Computed values

[SevenNet-0 (machine-learned potential)] CsCl-type SrCd: formation energy from the elements = -0.35 eV/atom
[DFT-PBE] ZrNiSi2 [Pmn21]: formation energy from the elements = -0.64 eV/atom
[MS2] r-BN [R3m, no. 160], two-dimensional structure, 1 layer (remark: doubtful: it includes the strain energy of another functional's geometry): formation energy from the elements = -1.30 eV/atom
[DFT-PBE] CsK3Hg4Sb4 [P2/m, no. 10]: formation energy from the elements = -0.37 eV/atom
[PET-MAD-S 1.6 (machine-learned potential)] ThRhAl [P-62m, no. 189]: formation energy from the elements = -0.97 eV/atom
[DFT-PBE] Y2Sc3Al2InN8 [Pmm2, no. 25]: formation energy from the elements = -1.22 eV/atom
[r2SCAN+D3(BJ)-ATM+SOC] PtAgCuZn [Pmm2, no. 25] (remark: doubtful: it includes the strain energy of another functional's geometry): formation energy from the elements = -0.11 eV/atom
[MACE-MPA-0 (machine-learned potential)] Mg6GaAl3O12 [Cm]: formation energy from the elements = -2.72 eV/atom
[DFT (LDA)] HfZrTaNb2N5 [Imm2, no. 44] (remark: doubtful: it includes the strain energy of another functional's geometry): formation energy from the elements = -1.94 eV/atom
[PW91] WRuO4 [Cmmm] (remark: doubtful: it includes the strain energy of another functional's geometry): formation energy from the elements = -1.60 eV/atom
[RPBE] V2RuCoSi2 [Pmn21] (remark: doubtful: it includes the strain energy of another functional's geometry): formation energy from the elements = -0.49 eV/atom
[MACE-MPA-0+D3(BJ) (machine-learned potential)] Na3SbO4 [P2/c]: formation energy from the elements = -1.91 eV/atom [measured: Na3SbO4 (phase not stated): formation enthalpy = -346.4 kcal/mol]
[MACE-MPA-0+D3(BJ) (machine-learned potential)] matlockite-type BiOCl, two-dimensional structure, 1 layer: formation energy from the elements = -1.49 eV/atom
[PBE+D3(BJ)] In2AlGaSe2Te2 [Pm, no. 6]: formation energy from the elements = -0.38 eV/atom
[DFT-PBE] Ti3HfCN3 [R3m, no. 160]: formation energy from the elements = -1.50 eV/atom
[PET-OMat-S+D3(BJ) (machine-learned potential)] ScGaS3 [P3m1, no. 156]: formation energy from the elements = -1.40 eV/atom
[PET-MAD-S 1.6 (machine-learned potential)] rock-salt YS: formation energy from the elements = -2.31 eV/atom
[RPBE] Sc2Ti2O7 [C2/m, no. 12] (remark: doubtful: it includes the strain energy of another functional's geometry): formation energy from the elements = -3.12 eV/atom
[DFT-PBEsol] Si4Sn3Ge [Pm]: formation energy from the elements = 0.12 eV/atom
[DFT-PBEsol] SnGeSTe [R3m]: formation energy from the elements = -0.26 eV/atom
[PW91] RuCo3Si8 [Cmmm, no. 65] (remark: doubtful: it includes the strain energy of another functional's geometry): formation energy from the elements = -0.36 eV/atom
[DFT-PBEsol] MgZnSc4S8 [F-43m, no. 216]: formation energy from the elements = -1.72 eV/atom
[revPBE+D3(BJ)] 6R-PbI2 [R-3m], sheet, 1 layer: formation energy from the elements = -0.87 eV/atom
[PBE+D2] Nb2Mo2S5Se3 [P3m1, no. 156] (remark: doubtful: it includes the strain energy of another functional's geometry): formation energy from the elements = -0.86 eV/atom
[MACE-MPA-0 (machine-learned potential)] ScInAlN3 [Cm, no. 8]: formation energy from the elements = -1.00 eV/atom
[DFT-PBEsol] Bi2Sb2SeTe5 [Cm]: formation energy from the elements = -0.18 eV/atom
[DFT-PBE] KBiO3 [R-3c, no. 167]: formation energy from the elements = -1.07 eV/atom
[DFT (LDA)] WSO6 [R-3, no. 148] (remark: doubtful: it includes the strain energy of another functional's geometry): formation energy from the elements = -1.71 eV/atom
[DFT-PBE] CdZn4SSe4 [Imm2]: formation energy from the elements = -0.70 eV/atom
[rev-vdW-DF2] TaNbW2Se8 [Pmm2, no. 25] (remark: doubtful: it includes the strain energy of another functional's geometry): formation energy from the elements = -0.68 eV/atom
[DFT-PBE] Li2TaNbO6 [R-3]: formation energy from the elements = -2.65 eV/atom
[DFT-r2SCAN] Y2ScAlN4 [R3m, no. 160]: formation energy from the elements = -1.71 eV/atom